Computed values

Task: estimate the PBEsol result for Cu4NCl (space group P-43m).
Answer: volume 15.8 Å³ per atom